Computed values

Formula & System & Functional & Remark & Lower limit of log_10[R$_{uptake}$(Cu(111))/R$_{uptake}$(SiOCH)] at 250 °C & Upper bound for the uptake rate on Cu(111) relative to that on SiOCH, as log10, at 250 °C \\
\hline
bare Cu(111) versus methylated amorphous SiO2 (a model of SiOCH), with 2.8 Si-CH3 and 1.4 OH per nm² & initial uptake of tricarbonyl(2,3-dimethylbutadiene)ruthenium after the inhibitor 3-hexyne (100 Pa; a layer with a one-molecule gap in each cell wherever it stays), precursor at 10 Pa & transition-state theory on rev-vdW-DF2//r2SCAN+rVV10 (no better than guessing on published processes) & this method missed its lab check on sticking probabilities; first steps on ideal surfaces, not a film's selectivity; one patch of a glass that a learned potential made; the limits are for a further step that takes 1 s or no time; the slab may have a lower form; this approach missed its lab check on selectivity; uptake on Cu(111) is rough; uptake on SiOCH may be too low & -2.6 & 2.1 \\